r²SCAN with spin-orbit coupling run on rubidium bismuth bromide Rb3Bi2Br9 (#1) finished: valence-band-edge spin splitting calculated with r²SCAN = 19 meV, r2SCAN-calculated Rashba SOC parameter α of the VB edge = 0.10 eV Å, r²SCAN VB-edge uniaxial spin fraction = 50 %, r²SCAN-calculated overall uniaxial share of spin polarisation at the valence band edge = 50 %, CB-edge spin splitting Δ_c from r2SCAN = 125 meV
r2SCAN run on CdClF (#74) finished: cell volume per atom = 21 A^3/atom
r²SCAN, of the electrons alone, at long wavelengths run on radium lutetium niobium oxide Ra2LuNbO6 (#225) finished: refractive index n = 2.141, birefringence = 0.000
HSE06 run on MgCr2S4 (Fd-3m) finished: HSE06 band gap = 2.40 eV
r²SCAN+rVV10 run on potassium hexachlorotantalate(IV) (K2TaCl6) (#139) finished: E_f = -2.0 eV atom⁻¹ [measured: K2TaCl6 (phase not stated): formation enthalpy -1648 kJ/mol (single crystal, 298 K)]
r2SCAN run on NbMnCo (Cmcm) finished: cell volume per atom = 14 A^3/atom
HSEsol run on Rb3SbS3 (P213) finished: theoretical smallest direct band-gap energy E_g,dir = 3.62 eV, bandgap calculated with spin–orbit coupling (SOC) = 3.48 eV, ρ = 3.37 g/cm3, energy relative to competing phases = -88 meV atom⁻¹
r²SCAN+rVV10 run on LiOH·2H2O (#8) finished: ρ = 1.55 g/cm3, E_coh = 3.67 eV atom⁻¹
r²SCAN+rVV10 run on cesium sodium tungsten bromide Cs2NaWBr6 (#225) finished: cell volume per atom = 32 A^3/atom
r²SCAN+U+rVV10 run on strontium manganese oxide SrMn2O4 (#11) finished: E_f = -2.4 eV atom⁻¹
r²SCAN+rVV10 run on spinel ZnSc2S4, gap: G0W0, wavelength: 480, thickness: 500 finished: theoretical Kane energy at the minimum direct band gap = 0.38 eV
r2SCAN run on Li5EuPbSn intermetallic (#123) finished: cell volume per atom = 21 A^3/atom